First-principles data

Q: What does r2SCAN meta-GGA give for orthorhombic CaCd3O4 in Cmmm?
A: The ρ_calc is 6.96 g/cm³, the energy relative to competing phases is 3 meV/atom and the E_coh per atom is 3.83 eV atom⁻¹.

Task: estimate the r2SCAN meta-GGA result for hexagonal MgZr3C2 (0001) in P63/mmc.
Answer: surface energy σ 1.2 J m⁻²

Task: estimate the r2SCAN+U result for rhombohedral MgMnTi2O6 in R3.
Answer: ρ_calc 4.26 g/cm³ and energy relative to competing phases 3 meV/atom

Task: estimate the r2SCAN+rVV10 result for tetragonal Mg2Hg2CdSe5 (100) in I-4m2.
Answer: surface energy σ 0.5 J m⁻²

Q: What does r2SCAN+rVV10 give for orthorhombic HoFeO3 in Pnma?
A: The electron DOS mass is 2.86 m0, the valence-band DOS effective mass is 3.43 m0, the minimum energy separation to the next conduction band for states near the CBM is 0.01 eV, the effective electron mass mn* in the direction of lowest mass is 1.82 m0, the largest principal value of the conduction-band effective mass tensor is 5.81 m0 and the energy separation between the CBM and the opposite-spin conduction band edge is 0.00 eV.

Q: What does r2SCAN meta-GGA give for orthorhombic Pd6Se in Pnma (remark: with most of the surface rearranged)?
A: The elongation of the equilibrium crystal shape is 1.11 and the Wulff shape flatness is 1.09.

Task: estimate the HSE06 hybrid DFT result for M-HoTaO4 (remark: 4f levels left out).
Answer: theoretical minimum direct band gap 5.91 eV

Task: estimate the r2SCAN+rVV10 result for monoclinic RhGa15Ge4Sb8Te4 in Cm.
Answer: shear modulus 26 GPa and E-modulus 68 GPa

Q: What does r2SCAN meta-GGA give for triclinic Ni7PdSi8 in P-1?
A: The average formation energy E_f for a vacancy set is 1.16 eV.

Q: What does HSE06 hybrid DFT give for monoclinic Bi2SbS4Br in C2/m?
A: The theoretical minimum direct band gap is 1.10 eV.

Task: estimate the r2SCAN meta-GGA result for tetragonal GdHfRh2 (102) in P4/mmm.
Answer: work function φ 3.7 eV

Task: estimate the DFT (PBEsol) result for orthorhombic CaTi2SnO6 (031) in Amm2.
Answer: surface energy σ 1.0 J m⁻²

Task: estimate the r2SCAN+rVV10 result for orthorhombic Cd5Te4Se in Imm2.
Answer: E_form -0.6 eV atom⁻¹

Q: What does r2SCAN meta-GGA give for monoclinic Th5C4F (201) in C2/m?
A: The surface energy σ is 1.1 J m⁻².

Task: estimate the r2SCAN meta-GGA result for rhombohedral Sc7In8NbF48 in R-3.
Answer: shear modulus 22 GPa and E-modulus 43 GPa

Q: What does r2SCAN+rVV10 give for monoclinic Pb3TeO6 in C2/c?
A: The ρ_calc is 9.23 g/cm³ and the E_coh per atom is 4.19 eV atom⁻¹.

Task: estimate the r2SCAN+rVV10 result for tetragonal CsGaBi (001) in P4/nmm.
Answer: work function φ 1.4 eV

Q: What does r2SCAN+rVV10 give for K2NiF4-type Ba2ZrO4?
A: The Debye sound velocity is 3.49 km/s, the maximum speed of sound in any direction is 6.25 km/s, the lowest elastic wave velocity along any direction is 2.71 km/s, the Zac (polycrystalline) is 35.0 MRayl and the κ_min (Cahill, 300 K) is 0.91 W m⁻¹ K⁻¹.

Q: What does rev-vdW-DF2 give for monoclinic TlBiO2 in C2/c?
A: The volume is 21 Å³ per atom.

Q: What does r2SCAN+rVV10 give for rhombohedral Ac2InTe in R-3m?
A: The volume is 39 Å³ per atom.

Task: estimate the RPBE result for hexagonal HfZr2 in P6/mmm (remark: −3.50 eV and −2.87 eV on other faces).
Answer: RPBE Ead(CO) -2.978 eV

Q: What does r2SCAN+U+rVV10 give for the (100) surface of CoP2O6 in C2/c?
A: The surface energy σ is 1.0 J m⁻².

Task: estimate the r2SCAN+rVV10 result for cubic Zr3Cu3O (111) in Fd-3m.
Answer: surface energy σ 2.0 J m⁻²

Q: What does r2SCAN+rVV10 give for orthorhombic CaRh2O4 (001) in Pnma?
A: The surface energy σ is 1.9 J m⁻².